DFT results

## Ti2ZrNbSi8 (Cm)
GGA-PBEsol results
volume: 14.7 Å³ per atom

## NaLiGaH2, thin film exposing the (110) face, thickness ≈ 8 Å, indices referred to the ordered cell, Ag substituted for the outermost Na
GGA-PBE results
height between the outermost atoms: 7.021 Å
distance from a replaced site to the nearest atom of the rest of the film: 1.926 Å